DFT-r2SCAN run on SnAu3Pd (#156), -0.75% biaxial strain parallel to (0001) finished: unit-cell edge length a = 4.449 Å, unit-cell edge length c = 5.706 Å, ρ_calc = 13.86 g/cc, average nearest-neighbor distance = 2.734 Å, shortest Sn nearest-neighbour distance = 2.771 Å, longest Sn–neighbour distance in the first coordination sphere = 3.272 Å
EAM (force field) run on FePtPd2Ni4 (Pmm2) finished: Hill shear modulus = 50.97 GPa, E_VRH = 138.9 GPa
MACE-MPA-0 (machine-learned potential) run on NiPt2Ge2 (#38) finished: K0 = 154 GPa
DFT-PBEsol run on Pt6PbSb (P4/mmm), +1.5% uniaxial strain along [110] finished: density of states within about 0.2 eV of the Fermi energy = 0.581 states/eV per atom
HSE06@PBE run on AlIn2PSb2 (#119) finished: calculated minimum direct band gap = 0.820 eV
DFT (LDA) run on MoSeTe (P21/m), +0.8% biaxial strain in the (001) plane finished: density of states within about 0.4 eV of the Fermi energy = 0.379 states/eV per atom
DFT-PBEsol run on wurtzite beryllium oxide (#186), -3% uniaxial deformation along [0001] finished: static relative permittivity = 6.9 [experimental value: unstrained BeO (P63mc): static permittivity = 6.7 (at 10 GHz)]
DFT-PBE run on Li2GaAl3 (Pmmm) finished: ΔHf = 0.10 eV/atom